DFT results

With r²SCAN, we obtain for V₅Fe₄Ru [P4/mmm] an energy of formation of -0.1 eV per atom.
Calculations on LaAuGa [P6̄m2] with r²SCAN yield an energy of formation of -0.9 eV per atom.
Calculations on LaAuZnGa₂ [I4̄m2] with r²SCAN yield an energy of formation of -0.7 eV per atom.
With r2SCAN+rVV10, we obtain for Sr₃Ca₂Bi₄ [P2₁/c] an energy of formation of -1.1 eV per atom.
With r²SCAN, we obtain for Ca₂MgPt₄Ga₃ [P4̄m2] an energy of formation of -1.0 eV per atom.
With r²SCAN, we obtain for La₃Al [Pm3̄m] an energy of formation of -0.2 eV per atom.
Calculations on La₂Pt₄AgAs₃ [P4̄m2] with r²SCAN yield an energy of formation of -0.9 eV per atom.
Calculations on L12 NiPt3 [Pm-3m] with r²SCAN yield an energy of formation of -0.1 eV per atom.
Calculations on YMgPdZn [F4̄3m] with r²SCAN yield an energy of formation of -0.5 eV per atom.
Calculations on Nb₂Cu [P4/nmm] with r²SCAN yield an energy of formation of 0.0 eV per atom.
With r²SCAN, we obtain for BaReF₈ [P4/nmm] an energy of formation of -3.0 eV per atom.
With r2SCAN+rVV10, we obtain for K₃Bi₃PuS₈ [R3̄m] an energy of formation of -1.1 eV per atom.
Calculations on Ca₃Fe₂Re₂O₁₂ [P1] with r2SCAN+U yield an energy of formation of -2.3 eV per atom.
Calculations on Ba3Ag9Zn2 [Immm] with r²SCAN yield an energy of formation of -0.2 eV per atom.
With r²SCAN, we obtain for Sr3Cu4Sn4 [I-43m] an energy of formation of -0.3 eV per atom.
With r²SCAN, we obtain for MgMnZn₄ [F4̄3m] an energy of formation of -0.1 eV per atom.
Calculations on Fe₂GeP [P2₁/c] with r²SCAN yield an energy of formation of -0.2 eV per atom.
With r²SCAN, we obtain for ScRh3In2 [P-3m1] an energy of formation of -0.8 eV per atom.
Calculations on ScZrAl2 [Pmma] with r²SCAN yield an energy of formation of -0.5 eV per atom.
With r²SCAN, we obtain for Y₄SeS₂ [R3̄m] an energy of formation of -1.9 eV per atom.
Calculations on PtZn7 [Fm-3m] with r²SCAN yield an energy of formation of -0.2 eV per atom.
Calculations on Ca₂Ir₇Al₁₂ [P6̄] with r²SCAN yield an energy of formation of -0.8 eV per atom.
Calculations on TlSrCl₃ [Cmcm] with r2SCAN+rVV10 yield an energy of formation of -2.2 eV per atom.
With r2SCAN+rVV10, we obtain for As2OS2 [P1] an energy of formation of -0.5 eV per atom.
With r²SCAN, we obtain for CsCl-type thorium monoarsenide an energy of formation of -1.2 eV per atom.
With r2SCAN+rVV10, we obtain for Cs₂Y₂ZrSe₆ [C2/m] an energy of formation of -1.9 eV per atom.
With r²SCAN, we obtain for Pd₂CuZn₈ [P1̄] an energy of formation of -0.3 eV per atom.
Calculations on Ba₃WN₄ [Pnma] with r²SCAN yield an energy of formation of -1.1 eV per atom.
Calculations on Zr5Si2Bi2 [Cmce] with r²SCAN yield an energy of formation of -0.8 eV per atom.
Calculations on Ag₅InSn [P4/mmm] with r²SCAN yield an energy of formation of 0.1 eV per atom.
Calculations on Ba₅AgIn₄ [P4/mmm] with r²SCAN yield an energy of formation of -0.5 eV per atom.
Calculations on Mg5Ag4Al [P4/mmm] with r²SCAN yield an energy of formation of -0.2 eV per atom.